DFT results

Crystal, Case, Theory, Remark, Shortest O–Hf bond length [Å], d_max(O–Hf) [Å], Oxygen–tantalum bond distance to the adsorbate [Å]
surface-hydroxylated m-HfO₂(1̄11) (2.3 OH_t and 2.3 OH_br per nm²), "surface O atom (bonded to 2 Hf, and to Ta of the adsorbate; 0.6 Å below the adsorbate-free surface's top heavy atom) beside the adsorbed product of the step O-Ta(NMe2)4* + H2O → O-Ta(NMe2)3(OH)* + HNMe2 (earlier: Ta(NMe2)5 binds at O-H and loses NMe2 as HNMe2), coverage 0.76 × 10¹⁴ cm⁻²", r2SCAN+rVV10, the product may have lower forms, 2.11, 2.20, 2.01